First-principles data

clean (100) surface of silicon with p(2×2) ordering of buckled dimers, N atom (in C4H10N; bonded to 2 C, and to Si of the surface) of reacted SiH3(NEt2) (split into SiH3 (on Si) and C4H10N (on Si)), at a coverage of 0.85/nm²
functional: PBEsol ΔSCF on r2SCAN+rVV10 geometries
remark: not checked against measurements; other products may be lower
core-level N 1s binding-energy shift (relative to N bonded to 2 C and Si in gaseous SiH3(NEt2)): -1.07 eV

α-cristobalite SiO2(101) with 4.9 single silanols per nm², N atom (in C12H16HfN; bonded to 2 H and Hf; accepting 2 H bonds from O) of the adsorbed product of the step O-Hf(MeCp)2(OMe)* + NH3 → O-Hf(MeCp)2(NH2)* + MeOH (earlier: Hf(MeCp)2Me(OMe) binds at O-H and loses Me as CH4), coverage 0.61 per nm²
functional: PBEsol ΔSCF on r2SCAN+rVV10 geometries
remark: not checked against measurements; the product may have lower forms
shift in N 1s core ionisation energy relative to nitrogen attached to 3 H in NH₃ gas: -2.00 eV

bare α-Al2O3(0001), N atom (bonded to H and 2 Si, and to Al of the surface) of intact adsorbed SiMe3(NHSiMe3), coverage 0.73 per nm²
functional: r2SCAN ΔSCF on r2SCAN+rVV10 geometries
remark: not checked against measurements
core-level N 1s binding-energy shift (relative to N bonded to H and 2 Si in gaseous SiMe3(NHSiMe3)): 1.27 eV
initial-state part of the N 1s shift (relative to N bonded to H and 2 Si in gaseous SiMe3(NHSiMe3)): 2.27 eV
final-state (screening) part of the N 1s shift (relative to N bonded to H and 2 Si in gaseous SiMe3(NHSiMe3)): -1.00 eV

alpha-GaN, V_Ga–Si_Ga pair, charge -2, atom: N with 3 Ga at 1.84 to 1.85 Å, 2.1 Å from the defect
functional: PBEsol ΔSCF on r2SCAN geometries
remark: such values missed their lab check
N 1s core-electron binding energy shift (ΔCEBE) relative to the pristine lattice: -2.12 eV